Computed values

According to DFT (r2SCAN), an As(Ti) center in cubic SrTiO3 in #221 (remark: this charge state isn't settled) has a Bader charge of the As atom in charge state -1 of 1.85 e.

At the transition-state theory on r²SCAN+rVV10 level, MoCl5 adsorbed on a full inhibitor layer of butylphosphonic acid (bound by BuPO3H2 → PC4H10O3* + ½ H2; 5.9 per nm²) on Mo(110) (clean surface) (1.54 nm² cell, gas at 10 Pa) (remark: not checked against measurements; each molecule is taken to wait as the bound ion; the adsorbed precursor is ionized, so this holds only at about one per cell; with estimated vibrations) shows a log10(θ) at adsorption-desorption equilibrium for the intact molecule, 400 °C, reactions ignored of -1.5.

According to transition-state theory on rev-vdW-DF2//r²SCAN+rVV10, methoxo(methyl)bis(methylcyclopentadienyl)hafnium adsorbed on a full inhibitor layer of (dimethylamino)trimethylsilane (bound by SiMe3(NMe2) + H* → SiC3H9* + C2H7N; 2.8 per nm²) on a-SiO2 with a surface OH coverage of 4.1 per nm² (1.45 nm² cell, gas at 10 Pa) (remark: not checked against measurements; one patch of a glass that a learned potential made; the slab has a lower form; with estimated vibrations) has a log10(θ) at adsorption-desorption equilibrium for the intact molecule, 250 °C, reactions ignored of -9.8.

At the LAK level, LuPt2Si2 in I4/mmm (r2SCAN structure) shows a ballistic conductance per unit area across the (001) plane of 0.717 ×10¹⁵ S/m², a ballistic conductance per unit area across the (100) plane of 0.618 ×10¹⁵ S/m², a ballistic conductance per unit area across the (110) plane of 0.603 ×10¹⁵ S/m², a ballistic conductance per unit area across the (101) plane of 0.648 ×10¹⁵ S/m² and a ballistic conductance per unit area across the (111) plane of 0.623 ×10¹⁵ S/m².

According to DFT (r2SCAN), Nd-substituted wurtzite GaN (8.33% cation-site substitution) (stress-free, one quasi-random Ga44Nd4N48 cell) (remark: not checked against measurements) has a k_t^2 of 2.2 %.

According to rev-vdW-DF2, the band of the umbrella of CH3 bonded to three Ru (one mode per cell) at the reacting site before the step Me* + H* → CH4 (earlier: CH4 dissociates at a bond to H) on bare ruthenium (0001) substrate (1.0 nm² cell) (remark: such values missed their lab check in r2SCAN+rVV10) has a band position (harmonic approximation) of 1177 1/cm.

At the PBEsol on HSE06 geometries level, the (Zn(Si) + Fe(i)) complex in Si (charge -1, spin 3/2, about C3v symmetry, nucleus: Si with 4 Si at 2.34 to 2.36 Å, 4.8 Å from the atom with the most spin, mean of 3 alike) shows a Voronoi spin population of the atom of 0.018 electrons.

At the DD-RSH-CAM level, a N(O) center in MgO (remark: a further charge may be stable; this method missed its lab check) shows a minimum stable charge state of -1 e.

According to r²SCAN+rVV10, single Sn atom on S-deficient freestanding monolayer 1H-WS2, one S atom removed from the top surface (remark: this method missed its lab check) has a binding energy at the global-minimum site with respect to the free atom, positive if bound of 3.09 eV, an E_TS − E_free atom for penetration through the sheet of 5.09 eV, a lowest-energy-site energy with respect to bulk tin of 0.30 eV, a transition-state energy of through-layer migration, bulk tin as reference of 8.48 eV, a relative energy of the deepest site (zero: adatom on pristine sheet) of -2.07 eV and an energy change from an adatom on the pristine sheet to the transition state for crossing the sheet of 6.10 eV.

According to transition-state theory on RPBE//r²SCAN+rVV10, the reaction CH3* + H* → CH4(g) (recombinative desorption) at two bonded surface atoms (Ga-CH3 and As-H) on otherwise clean GaAs(111)A-2×2 (1.66 nm² cell) (remark: r2SCAN+rVV10 missed its lab check on barriers; a higher saddle may lie on the way) has a lg(k/s⁻¹) at 400 °C of 2.7, a lg(k/s⁻¹) at 550 °C of 4.6 and a lg(k/s⁻¹) at 700 °C of 5.9.

According to HSE06 on r²SCAN geometries, an O atom (bonded to 3 In and 1 Ga at 2.03 to 2.26 Å) in amorphous indium gallium oxide with an atomic In:Ga ratio of 1:2 (defect-free, quenched sample 2) (remark: such values missed their lab check; a learned potential made the glass) has a ¹⁷O quadrupolar coupling constant C_Q of 2.19 MHz.

According to DFT (PBEsol), the band of the rock of CH3 bonded to Si (mixed with the antisymmetric Si-C stretch of CH3 bonded to Si; the 3rd highest in wavenumber of 3 such; 3 modes per cell) at the reacting site after the step Ge-H* + SiMe3(NMe2) → Ge-SiMe3* + HNMe2 on dimerized Ge(100) slab (2×1 reconstruction, one terminal H per dimer atom) (1.3 nm² cell) (remark: not checked against measurements; the product may have lower forms) has an integrated IR absorption intensity per cell, polarised along the surface normal of 0.2 km/mol.

At the DFT (PBEsol) level, S diffusion along the Σ5 (210)[001] symmetric tilt grain boundary in fcc Cu (remark: the same calculation in r2SCAN missed its lab check) shows a substitutional S energy relative to the most stable S site there of 0.00 eV, a ΔE(S_Cu–V_Cu) vs. the lowest-energy S configuration there of 0.41 eV and an E(S interstitial or interstitialcy) − E(most stable S state there) of 0.29 eV.

According to ωB97X-D3(BJ), the transition state of the gas-phase oxygen transfer MoCp2 + N2O → MoOCp2 + N2 (triplet path) has a magnitude of the imaginary wavenumber of 536 1/cm, a sum of Hirshfeld charges on the atoms of the first reactant of 0.40 e and a N_α − N_β on the first reactant fragment of 1.02.

According to HSE06 on r²SCAN geometries, an O atom (bonded to 1 In and 2 Ga; 2.27 Å from the defect) at an O vacancy holding one H (charge -1; as H on metal; the missing O was bonded to 3 In and 1 Ga; nearest metals Ga at 2.0 Å, Ga at 2.2 Å, In at 2.3 Å, In at 2.3 Å and In at 2.9 Å) in InGaZnO4 in the amorphous phase (remark: such values missed their lab check; a learned potential made the glass; metals trap two of the electrons, and in HSE06 such forms are almost never as stable as charge +1; includes a lasting rearrangement of the glass; the sign means little, as η is near 1) has a ¹⁷O quadrupolar coupling constant C_Q of 4.36 MHz.

According to PW6B95-D3(BJ)//ωB97X-D3(BJ), the reactant complex of the gas-phase reaction HfCp2Cl2 + Si(OH)(CH3)(OSiH3)2 → Hf(OSi(CH3)(OSiH3)2)Cp2Cl + HCl (singlet; second reactant: a molecular model of a silanol beside a methyl; surface modeled: a low-k organosilicate) (remark: not checked against measurements) has an enthalpy at 298 K with respect to the infinitely separated reactants of -44.9 kJ mol⁻¹.